DFT results

gas-phase reaction SiH2F2 → SiH2F + F by a collision-limit estimate on ωB97M-V//PBE0-D3(BJ) (remark: not checked against measurements) -> log10(k∞,max/s⁻¹) at 200 °C -55.5, log10(k∞,max/s⁻¹) at 300 °C -42.7, log10(k∞,max/s⁻¹) at 400 °C -33.8
the gas-phase reaction MoCl3(NH2)2 → MoCl3(NH2) + NH2 by a collision-limit estimate on ωB97M-V//PBE0-D3(BJ) (remark: not checked against measurements) -> log10(k∞,max/s⁻¹) at 200 °C -5.8, log10(k∞,max/s⁻¹) at 300 °C -1.4, log10(k∞,max/s⁻¹) at 400 °C 1.7
gas-phase reaction AlMe2(GeH3) → AlMe2 + GeH3 by a collision-limit estimate on CCSD(T)//PBE0-D3(BJ) (remark: not checked against measurements) -> log10(k∞,max/s⁻¹) at 200 °C -15.7, log10(k∞,max/s⁻¹) at 300 °C -10.1, log10(k∞,max/s⁻¹) at 400 °C -6.1
the gas-phase reaction Si(NMe2)3(OH) → Si(NMe2)3 + OH by a collision-limit estimate on ωB97M(2)//PBE0-D3(BJ) (remark: not checked against measurements) -> log10(k∞,max/s⁻¹) at 200 °C -43.2, log10(k∞,max/s⁻¹) at 300 °C -32.4, log10(k∞,max/s⁻¹) at 400 °C -24.9
gas-phase reaction Hf(MeCp)(NH2)3 → Hf(MeCp)(NH2)2 + NH2 by a collision-limit estimate on CCSD(T)//PBE0-D3(BJ) (remark: not checked against measurements) -> log10(k∞,max/s⁻¹) at 200 °C -28.0, log10(k∞,max/s⁻¹) at 300 °C -19.9, log10(k∞,max/s⁻¹) at 400 °C -14.2
the gas-phase reaction Mo(CO)5(NMe3) → Mo(CO)5 + NMe3 by a collision-limit estimate on CCSD(T)//PBE0-D3(BJ) (remark: not checked against measurements) -> log10(k∞,max/s⁻¹) at 200 °C 2.6, log10(k∞,max/s⁻¹) at 300 °C 5.3, log10(k∞,max/s⁻¹) at 400 °C 7.2
gas-phase reaction SeH(OSiMe3) → SeH + OSiMe3 by a collision-limit estimate on CCSD(T)//PBE0-D3(BJ) (remark: not checked against measurements) -> log10(k∞,max/s⁻¹) at 200 °C -11.8, log10(k∞,max/s⁻¹) at 300 °C -6.7, log10(k∞,max/s⁻¹) at 400 °C -3.1
gas-phase reaction HfCl3(OMe) → HfCl2(OMe) + Cl by a collision-limit estimate on ωB97M(2)//PBE0-D3(BJ) (remark: not checked against measurements) -> log10(k∞,max/s⁻¹) at 200 °C -38.2, log10(k∞,max/s⁻¹) at 300 °C -28.4, log10(k∞,max/s⁻¹) at 400 °C -21.5